Computed values

Formula; Space group; Theory; Remark; Result
Al6P5As; C222; r2SCAN; -; m_h* (harmonic average over directions) 0.347 m0
SnGeAs2Se2; Pnna; r2SCAN+D3(BJ); doubtful; m_h* (harmonic average over directions) 0.672 m0
BiLi2Rb; R-3m; r2SCAN; -; m_h* (harmonic average over directions) 0.240 m0
Pb2SnSiO8; Immm; r2SCAN; -; m_h* (harmonic average over directions) 1.620 m0
YKFr2Cl6; Fm-3m; MS1; doubtful; m_h* (harmonic average over directions) 2.771 m0
TaAlCa2O6; R-3; PBEsol; doubtful; m_h* (harmonic average over directions) 3.137 m0
Ga2CaSe4; Cccm; PBEsol; -; "m_h* (harmonic average over directions) 0.557 m0; Voigt–Reuss–Hill shear modulus 22.09 GPa; E_VRH 55.33 GPa; highest zone-center phonon frequency of the computed cell 288.4 cm⁻¹; Poisson's ratio from the Hill-averaged bulk and shear moduli 0.253; longitudinal sound velocity v_l (polycrystalline) 3.725 km s⁻¹"
PbTl2HgBr4; C2/m; LAK; -; m_h* (harmonic average over directions) 0.564 m0
Ga4TeS3H4; P1; GLLB-SC; -; m_h* (harmonic average over directions) 0.335 m0
CaCsRbH4; I4mm; BLYP; -; m_h* (harmonic average over directions) 1.317 m0
CsAg3Se2; P-3m1; LDA (VWN); -; m_h* (harmonic average over directions) 0.555 m0
GaHg2CuS4; I-4; HISS; -; m_h* (harmonic average over directions) 0.356 m0